ordered Hg$_{0.5}$Zn$_{0.5}$Te in I$\bar{4}$2d, #122, (110) slab, 6.7 Å film
functional: DFT-r2SCAN
CBM depth below vacuum: 3.8 eV

Ge2 O3, 2D sheet
functional: optB88-vdW
CBM depth below vacuum: 2.6 eV

Ag1 B1 Se2 in P$\bar{1}$, #2, 2D sheet, 2 layers
functional: DFT (LDA)
CBM depth below vacuum: 4.3 eV

ordered K$_{0.5}$Na$_{0.5}$TlO in Cm, #8, (010) slab, 7.1 Å film
functional: DFT (LDA)
CBM depth below vacuum: 2.6 eV

Ge4 Si1 Sn1 in I$\bar{4}$m2, #119, (100) slab, 8.2 Å film, hydrogen-capped
functional: DFT (LDA)
CBM depth below vacuum: 3.8 eV

Ga5N2PAs2 in R3m, (11-20) surface, 7.3 Å film
functional: DFT-PBEsol
CBM depth below vacuum: 4.2 eV

Ca2 Sr1 Te3 in Immm, #71, (010) slab, 16.1 Å film
functional: DFT (LDA)
CBM depth below vacuum: 3.2 eV

Ag1 Cs2 Nb1 S4 in Fddd, #70, (010) slab, 7.0 Å film
functional: DFT-r2SCAN
CBM depth below vacuum: 2.3 eV